First-principles data

When triclinic Mg2Al4ZrSiN8 in P1 is calculated with r2SCAN, the magnetization M is 0.00 Bohr magnetons per atom. When orthorhombic Ir2WO7 in Pmmm is calculated with r2SCAN+rVV10, the maximum local moment m_max is 0.41 μ_B, the μ0M is 0.00 T, the abs(P(EF)) is 0.00 % and the energy change from FM to the most stable non-FM ordering is -18 meV per magnetic atom. When cubic ScNiCuGa in F-43m is calculated with revTPSS, the cell volume per atom is 13.7 Å^3/atom. We ran r2SCAN+rVV10 on monoclinic ZrV2S5 in C2 and found that its cell volume per atom is 19.2 Å^3/atom. When AlNb2N3 in P63/mmc is calculated with r2SCAN, the G-modulus is 235 GPa and the E is 565 GPa. We ran r2SCAN on tetragonal NdMo2O7 in P42/mnm and found that its E_f is -2.55 eV atom⁻¹. We ran HSE06 fit to orders, Monte Carlo on BiRuO4 in C2/c (transition: Néel) and found that its antiferromagnetic ordering temperature T_N by HSE06 total-energy mapping is 249 K. We ran r2SCAN on orthorhombic Nb12CrGa5C6 in Amm2 and found that its theoretical density is 7.57 g cm⁻³, its energy relative to competing phases is 44 meV atom⁻¹, its atomisation energy per atom is 6.40 eV atom⁻¹ and its N(EF) is 0.41 per eV per atom. We ran r2SCAN on monoclinic FeB3 in P21/m and found that its E_f is -0.08 eV atom⁻¹. When the (001) face of triclinic ordered W0.5Mo0.5S4 in P-1 is calculated with r2SCAN+D4, the surface energy per unit area is 0.09 J/m². When monoclinic Hg2ZnS3 in Cc is calculated with r2SCAN+rVV10, the E_f is -0.45 eV atom⁻¹. When orthorhombic Ni2Pd6B in Pmmm is calculated with PBEsol, the cell volume per atom is 13.0 Å^3/atom. We ran r2SCAN on the (100) face of orthorhombic Bi2Fe4O9 in Pbam and found that its ionization potential is 4.13 eV. When the (13-3) face of monoclinic Na2CeO3 in C2/c is calculated with r2SCAN, the surface energy per unit area is 0.61 J/m². We ran r2SCAN on hexagonal Ni2Mo6N9 in P63/mcm and found that its theoretical density is 7.97 g cm⁻³, its energy relative to competing phases is 29 meV atom⁻¹, its atomisation energy per atom is 5.50 eV atom⁻¹ and its N(EF) is 0.12 per eV per atom. We ran r2SCAN on monoclinic Sc2Ir2B in C2/m and found that its E_f is -0.90 eV atom⁻¹.